Calculated properties

compound & space group & case & method & energy cost of replacing a hole with a proton [eV] \\
\hline
NdVO4 & P21/c & - & derived from the study of a defect (r²SCAN, against HSE06's band edges), and from the study of self-trapping (r²SCAN, with the carrier's self-interaction removed) & -1.84 \\
Ba3V2O8 & R-3m & - & derived from the study of a defect (r²SCAN, against HSE06's band edges), and from the study of self-trapping (r²SCAN, with the carrier's self-interaction removed) & -1.61 \\
monoclinic Ga$_{2}$Ge$_{2}$O$_{7}$ & P2$_{1}$/c & interstitial hydrogen & derived from the study of a defect (r²SCAN, against HSE06's band edges), and from the study of self-trapping (r²SCAN, with the carrier's self-interaction removed) & -1.71 \\
monoclinic TiSi$_{5}$O$_{12}$ & P2 & interstitial hydrogen & derived from the study of a defect (r²SCAN, against HSE06's band edges), and from the study of self-trapping (r²SCAN, with the carrier's self-interaction removed) & -1.58 \\
sanbornite (BaSi$_{2}$O$_{5}$) & - & - & derived from the study of a defect (r²SCAN, against HSE06's band edges), and from the study of self-trapping (r²SCAN, with the carrier's self-interaction removed) & -1.16 \\
monoclinic Hf$_{2}$TiSnO$_{8}$ & P2 & - & derived from the study of a defect (r²SCAN, against HSE06's band edges), and from the study of self-trapping (r²SCAN, with the carrier's self-interaction removed) & -1.72 \\
RbGa3O5 & Pmma & interstitial H & derived from the study of a defect (r²SCAN, against HSE06's band edges), and from the study of self-trapping (r²SCAN, with the carrier's self-interaction removed) & -1.47 \\
monoclinic Ga$_{2}$Si$_{2}$O$_{7}$ & C2/c & - & derived from the study of a defect (r²SCAN, against HSE06's band edges), and from the study of self-trapping (r²SCAN, with the carrier's self-interaction removed) & -1.47 \\
orthorhombic Rb$_{3}$VO$_{4}$ & Pnma & - & derived from the study of a defect (r²SCAN, against HSE06's band edges), and from the study of self-trapping (r²SCAN, with the carrier's self-interaction removed) & -1.36 \\
cubic CaIn$_{2}$O$_{4}$ & Fd$\bar{3}$m & interstitial hydrogen & derived from the study of a defect (r²SCAN, against HSE06's band edges), and from the study of self-trapping (r²SCAN, with the carrier's self-interaction removed) & -1.17 \\
orthorhombic Ga$_{3}$O$_{4}$F & Pnnm & - & derived from the study of a defect (r²SCAN, against HSE06's band edges), and from the study of self-trapping (r²SCAN, with the carrier's self-interaction removed) & -1.52 \\
HfO2 & Pca21 & - & derived from the study of a defect (r²SCAN, against HSE06's band edges), and from the study of self-trapping (r²SCAN, with the carrier's self-interaction removed) & -1.19 \\
Ca3Ga3Ge2TaO14 & P321 & - & derived from the study of a defect (r²SCAN, against HSE06's band edges), and from the study of self-trapping (r²SCAN, with the carrier's self-interaction removed) & -1.46 \\
HfTiO4 & Pca21 & - & derived from the study of a defect (r²SCAN, against HSE06's band edges), and from the study of self-trapping (r²SCAN, with the carrier's self-interaction removed) & -1.53 \\
trigonal ordered Ge$_{0.5}$Si$_{0.5}$O$_{2}$ & P3$_{1}$21 & - & derived from the study of a defect (r²SCAN, against HSE06's band edges), and from the study of self-trapping (r²SCAN, with the carrier's self-interaction removed) & -1.45 \\
Li2Ga2TiGeO8 & P2221 & interstitial H & derived from the study of a defect (r²SCAN, against HSE06's band edges), and from the study of self-trapping (r²SCAN, with the carrier's self-interaction removed) & -1.38 \\
monoclinic Sr$_{3}$TeO$_{6}$ & P2$_{1}$/c & - & derived from the study of a defect (r²SCAN, against HSE06's band edges), and from the study of self-trapping (r²SCAN, with the carrier's self-interaction removed) & -0.99 \\
Zn2TiO4 & P4122 & - & derived from the study of a defect (r²SCAN, against HSE06's band edges), and from the study of self-trapping (r²SCAN, with the carrier's self-interaction removed) & -1.15 \\
NaGaGeO4 & I-4 & - & derived from the study of a defect (r²SCAN, against HSE06's band edges), and from the study of self-trapping (r²SCAN, with the carrier's self-interaction removed) & -1.40 \\
LTA-type zeolite SiO$_{2}$ & - & interstitial hydrogen & derived from the study of a defect (r²SCAN, against HSE06's band edges), and from the study of self-trapping (r²SCAN, with the carrier's self-interaction removed) & -0.86 \\
MgZr3Sn3O13 & P63 & - & derived from the study of a defect (r²SCAN, against HSE06's band edges), and from the study of self-trapping (r²SCAN, with the carrier's self-interaction removed) & -1.92 \\
triclinic ordered In$_{0.5}$Ga$_{1.5}$O$_{3}$ & P$\bar{1}$ & - & derived from the study of a defect (r²SCAN, against HSE06's band edges), and from the study of self-trapping (r²SCAN, with the carrier's self-interaction removed) & -1.65 \\